DFT-r2SCAN run on Y/Ta co-doped tetragonal Hf0.5Zr0.5O2 (P42/nmc) with 12.5% Y and 12.5% Ta on the cation sites, stress-free, one quasi-random Hf12Zr12Y4Ta4O64 cell (remark: not checked against measurements) finished: mean optical permittivity = 4.85
r2SCAN+rVV10 run on charge-compensated Eu-doped tetragonal HfO2 (P42/nmc) with Eu on 12.5% of cation sites and vacancies on 3.12% of O sites, stress-free, one quasi-random Hf28Eu4O62 cell (remark: not checked against measurements; the tetragonal cell is distorted, and is tetragonal only on average) finished: mean optical permittivity = 4.66
r2SCAN+rVV10 run on tetragonal (P42/nmc) HfO2 with N on 3.12% of the anion sites and F on 3.12% of the anion sites, stress-free, Hf32O60N2F2 cell (remark: not checked against measurements; the tetragonal cell is distorted, and is tetragonal only on average) finished: mean optical permittivity = 4.75
DFT-r2SCAN run on charge-compensated Y-doped tetragonal Hf0.5Zr0.5O2 (P42/nmc) with Y on 12.5% of cation sites and vacancies on 3.12% of O sites, clamped to the polar phase's (111) plane at -2% biaxial strain, in its own lowest orientation, one quasi-random Hf14Zr14Y4O62 cell (remark: not checked against measurements; the tetragonal cell is distorted, and is tetragonal only on average) finished: mean optical permittivity = 4.76
DFT (LDA) run on polar orthorhombic (Pca21) Hf0.5Zr0.5O2 with S on 6.25% of the anion sites, stress-free, one quasi-random Hf16Zr16O60S4 cell (remark: not checked against measurements) finished: mean optical permittivity = 5.84
DFT-HSE06 run on monoclinic HfO2, space group P21/c, doped with chromium (6.25% of cation sites) and containing 1.56% compensating oxygen vacancies, stress-free, one quasi-random Hf30Cr2O63 cell (remark: not checked against measurements) finished: mean optical permittivity = 4.27
r2SCAN+rVV10 run on B-doped polar orthorhombic Hf0.5Zr0.5O2 (Pca2₁) with B on 12.5% of cation sites and charge-compensating vacancies on 3.12% of O sites, stress-free, one quasi-random Hf14Zr14B4O62 cell (remark: not checked against measurements) finished: mean optical permittivity = 4.54
r2SCAN+rVV10 run on Sm-doped polar orthorhombic HfO2 (Pca2₁) with Sm on 6.25% of cation sites and charge-compensating vacancies on 1.56% of O sites, stress-free, one quasi-random Hf30Sm2O63 cell (remark: not checked against measurements) finished: mean optical permittivity = 4.70
DFT-HSE06 run on polar orthorhombic (Pca21) Hf0.5Zr0.5O2 with Al on 6.25% of the cation sites and Ta on 6.25% of the cation sites, stress-free, one quasi-random Hf14Zr14Al2Ta2O64 cell (remark: not checked against measurements) finished: mean optical permittivity = 4.52
DFT-HSE06 run on monoclinic P21/c ZrO2 doped with 3.12% Te on the cation sites, stress-free, one quasi-random Zr31TeO64 cell (remark: not checked against measurements) finished: mean optical permittivity = 4.56
r2SCAN+rVV10 run on polar orthorhombic (Pca21) ZrO2 with Mg on 3.12% of the cation sites and compensating vacancies on 1.56% of the O sites, stress-free, one quasi-random Zr31MgO63 cell (remark: not checked against measurements) finished: mean optical permittivity = 4.98
r2SCAN+rVV10 run on polar orthorhombic (Pca21) ZrO2 with Lu on 6.25% of the cation sites and compensating vacancies on 1.56% of the O sites, stress-free, one quasi-random Zr30Lu2O63 cell (remark: not checked against measurements) finished: mean optical permittivity = 4.98
DFT-PBEsol run on monoclinic (P21/c) HfO2 with Sc on 6.25% of the cation sites and F on 3.12% of the anion sites, stress-free, one quasi-random Hf30Sc2O62F2 cell (remark: not checked against measurements) finished: mean optical permittivity = 4.88
DFT (LDA) run on monoclinic HfO2, space group P21/c, doped with manganese (3.12% of cation sites) and containing 1.56% compensating oxygen vacancies, stress-free, one quasi-random Hf31MnO63 cell (remark: not checked against measurements) finished: mean optical permittivity = 4.99
DFT-HSE06 run on tetragonal Hf0.75Zr0.25O2 in P42/nmc with non-compensating O vacancies at 1.56% of the O sites, stress-free, one quasi-random Hf24Zr8O63 cell (remark: not checked against measurements) finished: mean optical permittivity = 4.69
DFT (LDA) run on charge-compensated Lu-doped tetragonal HfO2 (P42/nmc) with Lu on 6.25% of cation sites and vacancies on 1.56% of O sites, stress-free, one quasi-random Hf30Lu2O63 cell (remark: not checked against measurements) finished: mean optical permittivity = 5.17
DFT-PBEsol run on charge-compensated Gd-doped tetragonal Hf0.5Zr0.5O2 (P42/nmc) with Gd on 6.25% of cation sites and vacancies on 1.56% of O sites, clamped to the polar phase's (001) plane at -1% biaxial strain, in its own lowest orientation, one quasi-random Hf15Zr15Gd2O63 cell (remark: not checked against measurements; the tetragonal cell is distorted, and is tetragonal only on average) finished: mean optical permittivity = 5.26
DFT-r2SCAN run on Ca-doped polar orthorhombic HfO2 (Pca2₁) with Ca on 9.38% of cation sites and charge-compensating vacancies on 4.69% of O sites, stress-free, one quasi-random Hf29Ca3O61 cell (remark: not checked against measurements; the polar phase is strongly distorted; a more distorted form of the stress-free polar phase is lower) finished: mean optical permittivity = 4.52
DFT-PBEsol run on polar orthorhombic (Pca21) Hf0.5Zr0.5O2 with C on 3.12% of the cation sites, stress-free, one quasi-random Zr16Hf15CO64 cell (remark: not checked against measurements) finished: mean optical permittivity = 5.24
DFT-r2SCAN run on polar orthorhombic (Pca21) ZrO2 with Al on 9.38% of the cation sites and V on 9.38% of the cation sites, stress-free, one quasi-random Zr26Al3V3O64 cell (remark: not checked against measurements; the polar phase is strongly distorted) finished: mean optical permittivity = 5.10
DFT-r2SCAN run on Hf0.5Zr0.5O2 in the monoclinic P21/c phase, stress-free, one quasi-random Hf16Zr16O64 cell (remark: not checked against measurements) finished: mean optical permittivity = 4.70
r2SCAN+rVV10 run on monoclinic (P21/c) Hf0.5Zr0.5O2 with Gd on 3.12% and Ga on 3.12% of cation sites and compensating vacancies on 1.56% of O sites, stress-free, one quasi-random Hf15Zr15GdGaO63 cell (remark: not checked against measurements) finished: mean optical permittivity = 4.68
DFT-r2SCAN run on tetragonal ZrO2 in P42/nmc with non-compensating O vacancies at 3.12% of the O sites, stress-free, Zr32O62 cell (remark: not checked against measurements) finished: mean optical permittivity = 5.54
DFT-r2SCAN run on Zn-doped polar orthorhombic ZrO2 (Pca2₁) with Zn on 6.25% of cation sites and charge-compensating vacancies on 3.12% of O sites, stress-free, one quasi-random Zr30Zn2O62 cell (remark: not checked against measurements) finished: mean optical permittivity = 4.93